Relaxed structures from a DFT study of interstitial Ag at the Frank partial of interstitial type in Si (Fd-3m)

They can include metastable forms and reference structures, such as a clean host or a free molecule. Learned potentials proposed many of the starting structures, and made any amorphous part.

The defect in the dipole's cell (AgSi624, charge +1), relaxed in r2SCAN:
625
Lattice="20.0514 -20.3168 -0.0005 20.2121 20.3168 -0.0013 0 0 15.3992" pbc="T T T"
Si 25.352 -12.425 0.015
Si 25.363 -10.089 0.044
Si 18.642 -9.767 0.023
Si 14.145 -9.118 0.017
Si 20.889 -9.038 0.035
Si 14.151 -6.736 0.05
Si 29.929 -4.33 0.032
Si 30.13 4.423 0.003
Si 18.805 9.02 0.035
Si 25.591 9.206 0.012
Si 21.051 9.775 0.02
Si 14.324 10.047 0.048
Si 14.327 12.393 0.012
Si 27.651 -9.581 0.079
Si 27.641 -7.211 0.078
Si 20.904 -6.691 0.067
Si 29.92 -6.689 0.057
Si 23.179 -6.04 0.074
Si 16.387 -5.881 0.067
Si 23.203 -3.675 0.1
Si 16.4 -3.505 0.113
Si 25.484 -3.045 0.107
Si 11.806 -2.8 0.124
Si 18.682 -2.734 0.115
Si 21.077 2.749 0.118
Si 28.098 3.221 0.108
Si 23.362 3.53 0.111
Si 16.472 3.599 0.13
Si 23.358 5.916 0.065
Si 16.51 5.975 0.09
Si 9.784 6.539 0.121
Si 18.789 6.668 0.072
Si 25.586 6.811 0.051
Si 12.051 7.116 0.104
Si 12.046 9.492 0.079
Si 25.417 -0.625 0.191
Si 27.725 -0.575 0.189
Si 18.747 -0.364 0.182
Si 21.034 0.376 0.178
Si 14.183 2.888 0.159
Si 9.763 4.147 0.171
Si 14.189 0.471 0.274
Si 11.922 -0.293 0.428
Si 29.27 1.201 0.537
Si 8.281 -1.329 1.476
Si 5.992 -1.13 1.605
Si 33.425 1.186 1.639
Si 5.936 1.129 1.661
Si 22.047 18.354 1.745
Si 19.702 -19.146 1.768
Si 8.498 -3.619 1.849
Si 35.658 -1.902 1.784
Si 33.502 -1.071 1.759
Si 3.823 1.951 1.751
Si 37.764 1.982 1.755
Si 22.11 16.014 1.844
Si 19.895 19.161 1.769
Si 24.114 -16.069 1.878
Si 17.551 -15.992 1.861
Si 19.747 -15.208 1.871
Si 26.442 -13.271 1.941
Si 13.111 -13.116 1.909
Si 19.748 -12.879 1.909
Si 15.293 -12.184 1.915
Si 21.983 -12.164 1.923
Si 15.291 -9.833 1.943
Si 10.821 -9.528 1.912
Si 10.86 -7.156 1.902
Si 6.376 -4.745 1.851
Si 33.292 -4.727 1.882
Si 35.578 -4.221 1.867
Si 31.141 1.596 1.939
Si 6.361 4.725 1.901
Si 33.369 4.888 1.903
Si 28.862 7.288 1.926
Si 22.205 9.037 1.946
Si 28.89 9.657 1.916
Si 24.428 9.909 1.932
Si 17.698 12.155 1.916
Si 24.429 12.266 1.894
Si 19.93 12.888 1.9
Si 26.609 13.25 1.878
Si 13.234 13.255 1.933
Si 19.915 15.221 1.86
Si 28.742 -10.476 2.013
Si 22.002 -9.832 1.957
Si 24.277 -9.227 1.973
Si 17.519 -8.999 1.955
Si 30.996 -7.545 2.003
Si 24.292 -6.871 1.997
Si 17.534 -6.64 1.989
Si 26.573 -6.294 2.012
Si 12.988 -6.007 1.979
Si 19.797 -5.878 1.999
Si 26.618 -3.908 2.019
Si 12.976 -3.577 2.039
Si 19.837 -3.513 2.034
Si 28.904 -3.376 1.953
Si 22.133 -2.797 2.039
Si 15.243 -2.728 2.045
Si 24.559 2.749 2.021
Si 19.917 3.528 2.037
Si 31.223 3.9 2.005
Si 19.938 5.893 1.999
Si 26.747 6.105 1.993
Si 13.12 6.19 2.034
Si 22.2 6.672 1.984
Si 15.399 6.818 2.011
Si 8.698 7.467 2.031
Si 15.415 9.183 1.974
Si 17.687 9.818 1.955
Si 10.96 10.399 2.008
Si 22.21 -0.415 2.102
Si 24.517 0.338 2.144
Si 17.6 0.423 2.111
Si 17.624 2.797 2.056
Si 10.8 3.145 2.131
Si 26.809 3.672 2.057
Si 13.083 3.786 2.074
Si 15.326 -0.337 2.17
Ag 28.877 -0.919 2.299
Si 10.876 0.713 2.429
Si 8.816 -0.064 3.339
Si 34.562 1.964 3.542
Si 5.005 -1.915 3.551
Si 7.138 1.595 3.58
Si 20.727 -18.344 3.692
Si 32.355 -1.545 3.728
Si 2.846 -1.155 3.658
Si 36.763 -1.131 3.673
Si 30.673 0.212 3.744
Si 2.815 1.155 3.673
Si 36.727 1.185 3.655
Si 18.86 18.362 3.686
Si 20.824 -16.004 3.789
Si 23.043 -15.273 3.805
Si 16.483 -15.213 3.801
Si 23.076 -12.962 3.844
Si 16.442 -12.888 3.833
Si 18.655 -12.09 3.84
Si 11.967 -10.17 3.845
Si 7.569 -7.659 3.813
Si 9.709 -6.508 3.817
Si 5.168 -4.201 3.766
Si 9.725 -4.124 3.799
Si 32.216 -3.868 3.814
Si 7.447 3.874 3.823
Si 34.528 4.257 3.808
Si 32.147 7.794 3.839
Si 27.742 10.3 3.842
Si 21.047 12.116 3.827
Si 23.257 12.933 3.815
Si 16.602 12.964 3.832
Si 16.614 15.282 3.787
Si 23.212 15.254 3.773
Si 18.83 16.017 3.777
Si 25.358 -12.415 3.867
Si 25.373 -10.076 3.897
Si 18.661 -9.748 3.875
Si 27.66 -9.561 3.936
Si 14.133 -9.128 3.872
Si 20.911 -9.008 3.886
Si 27.652 -7.185 3.942
Si 14.146 -6.743 3.903
Si 20.942 -6.654 3.918
Si 29.913 -6.61 3.939
Si 23.227 -5.976 3.926
Si 16.384 -5.883 3.918
Si 29.916 -4.214 3.942
Si 23.377 3.529 3.942
Si 29.984 4.359 3.913
Si 23.359 5.917 3.909
Si 16.511 5.975 3.938
Si 18.79 6.668 3.919
Si 29.989 6.709 3.881
Si 25.578 6.831 3.908
Si 18.806 9.02 3.882
Si 25.587 9.22 3.865
Si 12.046 9.495 3.931
Si 21.052 9.774 3.866
Si 14.324 10.048 3.895
Si 14.328 12.394 3.856
Si 23.295 -3.592 3.952
Si 16.401 -3.506 3.962
Si 25.607 -2.914 3.953
Si 11.805 -2.799 3.974
Si 18.684 -2.733 3.962
Si 25.807 -0.485 4.016
Si 18.755 -0.363 4.021
Si 21.046 0.375 4.008
Si 21.088 2.75 3.956
Si 14.184 2.886 4.006
Si 27.986 2.964 4.025
Si 16.473 3.599 3.977
Si 9.763 4.147 4.022
Si 9.785 6.54 3.972
Si 12.051 7.117 3.955
Si 14.188 0.47 4.121
Si 11.92 -0.293 4.278
Si 28.177 0.481 4.369
Si 8.275 -1.327 5.327
Si 5.985 -1.13 5.454
Si 5.931 1.129 5.509
Si 33.717 1.173 5.513
Si 19.701 -19.145 5.607
Si 35.796 -1.944 5.61
Si 33.689 -1.091 5.577
Si 31.453 1.464 5.562
Si 3.818 1.952 5.598
Si 37.764 1.987 5.591
Si 22.041 18.356 5.588
Si 19.887 19.161 5.608
Si 24.114 -16.069 5.727
Si 17.567 -15.988 5.716
Si 19.761 -15.202 5.723
Si 6.373 -4.741 5.703
Si 33.312 -4.735 5.736
Si 35.605 -4.247 5.717
Si 8.496 -3.616 5.7
Si 33.341 4.842 5.741
Si 24.426 12.269 5.747
Si 19.932 12.887 5.746
Si 26.606 13.254 5.731
Si 19.917 15.219 5.704
Si 22.109 16.016 5.69
Si 26.445 -13.269 5.79
Si 13.103 -13.154 5.755
Si 19.76 -12.87 5.759
Si 15.286 -12.199 5.762
Si 21.995 -12.149 5.772
Si 15.289 -9.845 5.791
Si 22.019 -9.813 5.807
Si 10.815 -9.525 5.769
Si 24.295 -9.195 5.822
Si 17.518 -9.001 5.803
Si 10.858 -7.154 5.755
Si 24.321 -6.83 5.85
Si 17.536 -6.641 5.836
Si 12.986 -6.007 5.83
Si 19.802 -5.874 5.845
Si 31.215 3.764 5.781
Si 6.361 4.726 5.751
Si 19.937 5.892 5.846
Si 26.731 6.11 5.846
Si 22.199 6.67 5.831
Si 28.829 7.311 5.802
Si 22.204 9.036 5.795
Si 15.417 9.182 5.821
Si 28.881 9.673 5.781
Si 17.689 9.818 5.801
Si 24.424 9.913 5.787
Si 17.699 12.156 5.76
Si 13.245 13.251 5.781
Si 28.746 -10.472 5.863
Si 31.002 -7.529 5.851
Si 26.603 -6.223 5.866
Si 26.65 -3.811 5.893
Si 12.975 -3.577 5.888
Si 19.845 -3.509 5.876
Si 28.919 -3.152 5.915
Si 22.145 -2.787 5.877
Si 15.242 -2.729 5.893
Si 22.24 -0.41 5.907
Si 24.56 0.348 5.923
Si 17.626 2.797 5.9
Si 24.527 2.756 5.88
Si 19.92 3.527 5.878
Si 26.755 3.677 5.916
Si 13.084 3.783 5.921
Si 13.123 6.184 5.88
Si 15.4 6.817 5.859
Si 8.7 7.469 5.881
Si 10.961 10.41 5.856
Si 15.326 -0.338 6.015
Si 17.6 0.422 5.95
Si 10.8 3.143 5.98
Si 10.873 0.712 6.279
Si 28.869 -0.696 6.362
Si 8.81 -0.062 7.189
Si 30.88 0.093 7.318
Si 4.997 -1.911 7.401
Si 7.129 1.594 7.431
Si 20.72 -18.344 7.542
Si 32.542 -1.576 7.523
Si 2.835 -1.155 7.508
Si 36.801 -1.139 7.538
Si 2.808 1.155 7.521
Si 36.811 1.175 7.534
Si 34.673 1.967 7.46
Si 18.889 18.356 7.546
Si 20.83 -16.004 7.641
Si 16.483 -15.21 7.646
Si 5.164 -4.196 7.617
Si 9.723 -4.122 7.649
Si 34.529 4.258 7.65
Si 16.631 15.269 7.643
Si 23.209 15.258 7.623
Si 18.844 16.012 7.628
Si 23.048 -15.272 7.655
Si 23.081 -12.959 7.693
Si 16.445 -12.888 7.68
Si 25.361 -12.409 7.714
Si 18.656 -12.091 7.688
Si 11.963 -10.193 7.689
Si 25.378 -10.067 7.744
Si 18.66 -9.751 7.722
Si 14.128 -9.14 7.717
Si 20.908 -9.011 7.734
Si 7.564 -7.654 7.669
Si 14.144 -6.751 7.749
Si 9.706 -6.506 7.668
Si 32.25 -3.872 7.663
Si 7.445 3.872 7.672
Si 29.97 4.238 7.707
Si 29.991 6.624 7.696
Si 32.134 7.763 7.678
Si 18.806 9.019 7.731
Si 25.581 9.215 7.72
Si 21.052 9.773 7.717
Si 14.328 10.043 7.743
Si 27.731 10.307 7.701
Si 21.046 12.116 7.677
Si 14.336 12.388 7.705
Si 23.253 12.938 7.665
Si 16.611 12.954 7.685
Si 27.665 -9.548 7.781
Si 27.663 -7.167 7.785
Si 20.933 -6.66 7.766
Si 29.924 -6.585 7.779
Si 23.213 -5.98 7.776
Si 16.382 -5.888 7.764
Si 29.942 -4.181 7.802
Si 23.261 -3.603 7.806
Si 16.399 -3.509 7.807
Si 25.547 -2.898 7.822
Si 11.804 -2.799 7.823
Si 18.683 -2.735 7.804
Si 21.049 0.375 7.83
Si 21.072 2.749 7.809
Si 27.919 2.864 7.841
Si 23.349 3.528 7.801
Si 16.477 3.598 7.825
Si 23.348 5.916 7.763
Si 16.513 5.973 7.786
Si 9.785 6.536 7.819
Si 18.791 6.666 7.768
Si 25.568 6.822 7.764
Si 12.053 7.109 7.799
Si 12.051 9.483 7.769
Si 25.552 -0.471 7.94
Si 18.757 -0.364 7.854
Si 14.186 2.885 7.855
Si 9.761 4.144 7.871
Si 14.189 0.469 7.968
Si 11.921 -0.294 8.126
Si 27.787 0.328 8.148
Si 8.268 -1.326 9.177
Si 31.398 1.401 9.225
Si 5.977 -1.129 9.306
Si 5.922 1.13 9.363
Si 33.678 1.164 9.352
Si 22.045 18.355 9.449
Si 19.727 -19.148 9.477
Si 35.826 -1.947 9.477
Si 33.726 -1.099 9.451
Si 3.805 1.949 9.453
Si 37.799 1.985 9.474
Si 22.113 16.015 9.545
Si 19.893 19.159 9.476
Si 24.111 -16.072 9.578
Si 17.567 -15.989 9.562
Si 19.76 -15.203 9.571
Si 26.442 -13.272 9.637
Si 13.094 -13.174 9.594
Si 19.759 -12.873 9.607
Si 15.277 -12.21 9.606
Si 21.993 -12.153 9.62
Si 15.282 -9.855 9.637
Si 10.814 -9.538 9.61
Si 17.51 -9.011 9.649
Si 10.858 -7.163 9.599
Si 6.369 -4.735 9.555
Si 33.33 -4.745 9.584
Si 35.619 -4.251 9.568
Si 8.494 -3.614 9.55
Si 31.207 3.698 9.588
Si 6.358 4.723 9.599
Si 33.324 4.818 9.577
Si 28.841 7.262 9.624
Si 22.201 9.036 9.648
Si 28.888 9.639 9.614
Si 24.418 9.918 9.635
Si 17.702 12.151 9.615
Si 24.421 12.274 9.596
Si 19.933 12.885 9.6
Si 13.254 13.242 9.629
Si 26.6 13.262 9.583
Si 19.922 15.217 9.559
Si 28.746 -10.478 9.705
Si 22.013 -9.819 9.655
Si 24.289 -9.203 9.669
Si 31.015 -7.564 9.667
Si 24.31 -6.841 9.695
Si 17.525 -6.651 9.684
Si 26.592 -6.237 9.709
Si 12.985 -6.012 9.677
Si 19.787 -5.885 9.692
Si 26.628 -3.829 9.729
Si 12.976 -3.58 9.736
Si 19.82 -3.522 9.727
Si 22.105 -2.799 9.731
Si 15.242 -2.73 9.74
Si 24.491 2.745 9.742
Si 19.916 3.526 9.736
Si 19.934 5.892 9.699
Si 26.732 6.073 9.688
Si 13.123 6.183 9.729
Si 22.195 6.669 9.687
Si 15.402 6.814 9.708
Si 8.697 7.465 9.727
Si 15.419 9.178 9.671
Si 17.691 9.814 9.654
Si 10.967 10.387 9.687
Si 28.905 -3.188 9.755
Si 22.126 -0.421 9.784
Si 24.378 0.343 9.815
Si 17.603 0.421 9.793
Si 17.624 2.796 9.754
Si 10.801 3.142 9.829
Si 26.745 3.624 9.753
Si 13.085 3.782 9.77
Si 15.329 -0.339 9.86
Si 28.822 -0.73 10.083
Si 10.877 0.711 10.128
Si 8.814 -0.062 11.036
Si 30.835 0.11 11.031
Si 4.994 -1.91 11.258
Si 32.479 -1.58 11.343
Si 7.134 1.595 11.277
Si 34.631 1.958 11.304
Si 20.717 -18.348 11.417
Si 2.832 -1.155 11.37
Si 36.794 -1.14 11.413
Si 2.807 1.155 11.387
Si 36.779 1.174 11.384
Si 18.884 18.357 11.415
Si 20.821 -16.008 11.494
Si 23.04 -15.278 11.506
Si 16.478 -15.216 11.49
Si 23.072 -12.968 11.543
Si 16.44 -12.894 11.524
Si 18.65 -12.098 11.535
Si 11.963 -10.197 11.533
Si 7.568 -7.661 11.508
Si 9.708 -6.508 11.512
Si 5.163 -4.196 11.471
Si 9.725 -4.123 11.496
Si 32.239 -3.89 11.496
Si 7.446 3.873 11.521
Si 29.982 4.206 11.531
Si 34.525 4.253 11.487
Si 30.001 6.602 11.529
Si 32.135 7.758 11.517
Si 27.739 10.297 11.532
Si 21.045 12.117 11.531
Si 23.253 12.936 11.52
Si 16.611 12.953 11.538
Si 16.633 15.269 11.498
Si 23.209 15.257 11.479
Si 18.845 16.012 11.482
Si 25.353 -12.424 11.562
Si 25.366 -10.086 11.59
Si 18.651 -9.759 11.57
Si 27.653 -9.575 11.624
Si 14.126 -9.143 11.564
Si 20.898 -9.024 11.582
Si 27.647 -7.203 11.622
Si 14.141 -6.754 11.598
Si 20.917 -6.675 11.613
Si 29.927 -6.683 11.591
Si 23.194 -6.004 11.622
Si 16.377 -5.891 11.614
Si 29.95 -4.324 11.565
Si 23.229 -3.629 11.65
Si 23.351 5.916 11.619
Si 16.511 5.974 11.639
Si 18.79 6.667 11.622
Si 25.573 6.826 11.598
Si 12.053 7.109 11.648
Si 18.804 9.02 11.585
Si 25.583 9.216 11.559
Si 12.051 9.483 11.617
Si 21.05 9.774 11.57
Si 14.329 10.038 11.593
Si 14.338 12.382 11.556
Si 16.391 -3.513 11.659
Si 25.512 -2.949 11.659
Si 11.807 -2.8 11.672
Si 18.669 -2.739 11.658
Si 25.473 -0.524 11.747
Si 18.722 -0.367 11.721
Si 20.994 0.374 11.708
Si 21.069 2.748 11.671
Si 27.927 2.817 11.675
Si 14.185 2.886 11.706
Si 23.356 3.528 11.671
Si 16.474 3.598 11.678
Si 9.762 4.144 11.72
Si 9.785 6.536 11.668
Si 14.196 0.47 11.818
Si 27.698 0.234 11.878
Si 11.926 -0.293 11.974
Si 8.278 -1.328 13.024
Si 31.338 1.406 12.985
Si 5.989 -1.129 13.155
Si 5.937 1.13 13.212
Si 33.617 1.158 13.188
Si 19.685 -19.146 13.34
Si 35.758 -1.938 13.332
Si 33.637 -1.104 13.301
Si 3.823 1.95 13.304
Si 37.741 1.979 13.341
Si 22.035 18.357 13.31
Si 19.878 19.16 13.344
Si 24.112 -16.07 13.428
Si 17.546 -15.995 13.416
Si 19.744 -15.214 13.423
Si 13.098 -13.165 13.435
Si 10.859 -7.159 13.446
Si 33.32 -4.751 13.423
Si 6.375 -4.743 13.402
Si 35.607 -4.248 13.415
Si 8.498 -3.617 13.399
Si 31.218 3.708 13.434
Si 6.359 4.723 13.45
Si 33.331 4.825 13.412
Si 24.427 12.266 13.446
Si 26.607 13.251 13.428
Si 19.916 15.22 13.416
Si 22.108 16.017 13.398
Si 26.441 -13.273 13.488
Si 19.743 -12.885 13.458
Si 15.28 -12.209 13.452
Si 21.977 -12.172 13.471
Si 15.282 -9.853 13.485
Si 21.992 -9.843 13.504
Si 10.818 -9.531 13.454
Si 24.266 -9.242 13.517
Si 17.51 -9.012 13.499
Si 31.01 -7.574 13.523
Si 24.272 -6.892 13.541
Si 17.523 -6.652 13.534
Si 12.987 -6.009 13.526
Si 19.784 -5.89 13.543
Si 28.866 -3.476 13.481
Si 26.741 6.096 13.518
Si 22.197 6.673 13.538
Si 28.86 7.272 13.458
Si 22.203 9.037 13.498
Si 15.415 9.181 13.525
Si 28.891 9.645 13.452
Si 17.688 9.818 13.508
Si 24.426 9.909 13.484
Si 10.965 10.38 13.543
Si 17.697 12.156 13.471
Si 19.93 12.888 13.453
Si 13.247 13.237 13.475
Si 28.743 -10.482 13.556
Si 26.548 -6.318 13.551
Si 26.566 -3.939 13.554
Si 12.976 -3.578 13.587
Si 19.815 -3.526 13.578
Si 22.1 -2.81 13.581
Si 15.242 -2.729 13.595
Si 28.74 -1.134 13.586
Si 22.123 -0.427 13.638
Si 24.386 0.319 13.65
Si 24.528 2.735 13.606
Si 17.621 2.797 13.608
Si 19.913 3.528 13.591
Si 26.787 3.661 13.568
Si 13.084 3.785 13.622
Si 19.936 5.893 13.551
Si 13.121 6.188 13.582
Si 15.4 6.817 13.561
Si 8.697 7.462 13.577
Si 15.324 -0.338 13.721
Si 17.596 0.422 13.663
Si 10.801 3.144 13.68
Si 10.88 0.712 13.977
Si 30.588 -0.125 14.519
Si 8.819 -0.065 14.886
Si 5.008 -1.914 15.103
Si 7.142 1.595 15.13
Si 32.363 -1.579 15.195
Si 2.849 -1.155 15.214
Si 2.816 1.155 15.228
Si 34.517 1.957 15.168
Si 20.727 -18.346 15.252
Si 20.821 -16.007 15.342
Si 16.456 -15.221 15.345
Si 5.167 -4.2 15.317
Si 9.726 -4.126 15.346
Si 32.217 -3.9 15.329
Si 36.734 -1.136 15.27
Si 36.691 1.179 15.251
Si 34.492 4.256 15.346
Si 23.212 15.255 15.325
Si 18.83 16.018 15.334
Si 18.839 18.364 15.271
Si 23.04 -15.278 15.356
Si 23.07 -12.968 15.393
Si 16.425 -12.898 15.379
Si 18.639 -12.105 15.387
Si 11.984 -10.147 15.384
Si 7.572 -7.667 15.358
Si 9.71 -6.512 15.363
Si 7.447 3.874 15.372
Si 30.067 6.75 15.385
Si 32.191 7.83 15.37
Si 27.745 10.289 15.382
Si 21.047 12.117 15.38
Si 23.256 12.934 15.366
Si 16.601 12.964 15.392
Si 16.615 15.283 15.354
